HSE06@PBE predicts that a sheet of Zn3PbSi2Cl18 has a calculated energy gap of 2.7 eV. rev-vdW-DF2 predicts that N at the S position (next to 3 Zn) in ZnSnS2 (#166) (site fraction 1/16) has a unit-cell edge length a of 3.812 Å, a c lattice constant of 44.41 Å, an avg. dopant–NN distance (3 neighbors) of 1.922 Å and a change in average atomic volume of -6.568 %. GGA-PBEsol gives the (001) facet of rutile WO2 (#136) (slab thickness = 4.1 Å) (remark: doubtful: it includes the strain energy of another functional's geometry) a surface energy per unit area of 2.0 J/m². MACE-MPA-0 (machine-learned potential) gives WMoSi4 (C2/m) a V/N of 14 Å³/atom. GGA-PBEsol predicts that the (100) facet of ordered HfGe0.5Si1.5 (#5) (slab thickness = 4.4 Å) has a work function Φ of 4.2 eV. r2SCAN meta-GGA predicts that Pb2MoWO8 (I-4) has a hole effective mass m_h* harmonically averaged over directions of 1.388 m0 and an E_mix (ref. PbWO4 and PbMoO4, both I41/a) of 0.233 meV per atom. r2SCAN meta-GGA predicts that NbHf2VO8 (#82) has a unit-cell edge length a of 4.987 Å, a c lattice constant of 10.35 Å, a calculated density of 8.112 g/cm³, an average nearest-neighbor distance of 1.952 Å and a mean interatomic distance between hafnium and its 8 nearest neighbouring atoms of 2.192 Å. PET-OMat-S (machine-learned potential) gives the neutral Si self-interstitial in ordered Sn0.5Si0.5C (#186) (32-atom supercell, elemental reference states) a formation energy of 6.2 eV. PET-OMat-S (machine-learned potential) gives the (100) facet of CsCNS (#62) (slab thickness = 7.9 Å) a surface energy per unit area of 0.1 J/m². DFT-LDA predicts that Ge5SiAsP5 (Cm) has a calculated energy gap of 0.3 eV. GGA-PBEsol gives the (001) surface of YNbO4 (P2/c) (7.9 Å film) an electron affinity χ of 3.6 eV. MACE-MPA-0 (machine-learned potential) predicts that Sb substituting for Se (site 1 of 2) in Mo2SSe2Te (P3m1) (1 in 8) (remark: doubtful: it includes the strain energy of another functional's geometry) has a ΔE_sub of 1.8 eV. SevenNet-l3i5 (machine-learned potential) gives a sheet of WTe2 (Pmn21) (1 layer) (remark: doubtful: it includes the strain energy of another functional's geometry) a ΔH_f of -0.1 eV/atom. HSE06@PBE gives the (010) surface of SnSiO4 (P21/c) (6.8 Å film) a calculated smallest direct gap of 3.773 eV. DFT-LDA gives neutral Li on the Si site in Li2SiO3 (#36) (36 atoms/cell) a M_tot per cell of 3 μB and a maximum spin magnetic moment on a single atom of 0.859 μB. r2SCAN meta-GGA gives Al4TaTi (#38) a near-Fermi-level density of states (DOS, window half-width ≈ 0.2 eV) of 0.380 states/eV per atom.